Calculations on the band of the symmetric N-H stretch of weakly hydrogen-bonded NH2 bonded to Si (2 modes per cell) at the reacting site after the step Ru(dmbd)(CO)3 → Ru(dmbd)(CO)2* + CO (dmbd = 2,3-dimethylbutadiene) on β-Si3N4(0001) with surface densities of 6.0 nm⁻² for NH2 and 6.0 nm⁻² for NH (1.5 nm² surface cell) with PBEsol (remark: the product may have lower forms) yield a mean internuclear distance r of the bonds taking part in the stretch of 1.021 angstrom.

Calculations on the gas-phase dissociation MnCp(CO)(NH3)⁺ → MnCp(NH3)⁺ + CO with ωB97M-V//ωB97X-D3(BJ) (remark: not checked against measurements; a ground state's spin is unsure) yield a D(0 K) of 0.34 eV.

Calculations on inward diffusion of B at the TiN(100) surface (boron coverage 1.4 nm⁻², from the most favorable site on the surface to the most favorable one at most 2.15 Å beneath it) with r2SCAN+rVV10 on rescaled rev-vdW-DF2 geometries (remark: not checked against measurements; magnetic, but relaxed without spin; the highest saddle may be that of a move along the surface; the saddle leads to a state with a displaced host atom) yield an overall ΔE‡ (no ZPE correction) of 2.89 eV.

With RPBE-D3//r2SCAN+rVV10, we obtain for adsorption structure of SiH2Cl2 on bare, non-hydroxylated m-ZrO2(001) (coverage 0.93 per nm², reacted: split into SiH2 (on O and Zr) and 2 × Cl (on Zr), 2 Si-Cl bonds opened) (remark: not checked against measurements; the surface is metastable, as it has a lower form; other products may be lower) an adsorption energy of the reacted state relative to the gas-phase molecule (negative if exothermic) of -2.52 eV.

With LAK with a full core hole on r2SCAN geometries, we obtain for an O atom (of a hydroxyl; neighbours In at 2.09 Å (which has 5 O), In at 2.18 Å (5 O); H at 0.968 Å; 0.97 Å from the defect) at interstitial H (charge +1; as a hydroxyl; nearest metals In at 2.5 Å, In at 2.6 Å, Ga at 2.9 Å, In at 3.2 Å and In at 3.5 Å) in low-density a-InGaZnO4 (ρ = 5.53 g/cm³) (1 eV broadening applied, energy calibrant: measured ZnO peak) (remark: not checked against measurements; a learned potential made the glass) an absolute height of the 1st of 3 peaks in the oxygen K-edge absorption spectrum of 1.22 Mb, a X-ray absorption cross-section σ at the 2nd of 3 O K-edge peaks of 0.75 Mb and a σ_peak (O K-edge XAS, peak 3 of 3) of 0.57 Mb.

Calculations on a pair made of Be on a lattice site and Mg on a lattice site in cubic C (space group Fd-3m, No. 227) (charge +1, spin 1/2, about Cs symmetry, nucleus: C with 4 C at 1.54 to 1.55 Å, 2.39 Å from the atom with the most spin, mean of 2 alike) with HSE06 yield a smallest-magnitude principal value of the ¹³C hyperfine tensor of 16.3 MHz, a ¹³C hyperfine tensor eigenvalue with the second-largest absolute value of 16.4 MHz, a largest-magnitude principal value of the ¹³C hyperfine tensor of 30.9 MHz and a core contribution to A_iso(¹³C) of -4.69 MHz.

With r2SCAN, we obtain for a pair made of F incorporated on the C sublattice and a Si-on-C antisite defect in 4H-SiC (polytype 4H, defect charge -1, C position with 4-fold Si coordination at 1.89 Å) (remark: such values missed their lab check) an initial-state C 1s BE shift vs. pristine bulk (one atom, 2.5 Å from defect center) of -0.44 eV, an initial-state C 1s BE shift vs. pristine bulk (one atom, 2.7 Å from defect center) of -0.26 eV, an initial-state C 1s BE shift vs. pristine bulk (one atom, 2.9 Å from defect center) of -0.62 eV, an initial-state C 1s BE shift vs. pristine bulk (one atom, 3.2 Å from defect center) of -0.20 eV, an initial-state C 1s BE shift vs. pristine bulk (one atom, 3.8 Å from defect center) of -0.44 eV and an initial-state ΔE_B(C 1s), defective minus perfect crystal, for a single atom 3.9 Å from the defect centre (lower signed value of 2 site types there) of -0.67 eV.

Calculations on CHF3 on fluorinated r-SnO2(110) with terminal and bridging F densities of 4.7 and 4.7 nm⁻² (non-dissociative adsorption, θ = 0.78 nm⁻²) with r2SCAN+rVV10 (remark: not checked against measurements; depends on the slab's thickness) yield an adsorption energy E_ads (negative = exothermic) of -0.35 eV.